We ran ωB97M-V//ωB97X-D3(BJ) on gaseous SeMeCl (name: chloro(methyl)selenium) and found that its energy change of the cation on relaxation from the neutral geometry is -0.09 eV.
When gaseous AlH2(OSiH3) (name: dihydrido(siloxo)aluminium) is calculated with ωB97M-V//ωB97X-D3(BJ), the energy change of the cation on relaxation from the neutral geometry is -0.25 eV.
We ran ωB97M-V//ωB97X-D3(BJ) on gaseous Mo(allyl)3 (name: tris(allyl)molybdenum) (remark: a ground state's spin is unsure) and found that its energy change of the cation on relaxation from the neutral geometry is -0.58 eV.
We ran ωB97M-V//ωB97X-D3(BJ) on gaseous Ir(CO)(PH3) (name: carbonyl(phosphine)iridium) and found that its energy change of the cation on relaxation from the neutral geometry is -0.37 eV and its ΔE_relax (anion, neutral geometry → anion geometry) is -0.37 eV.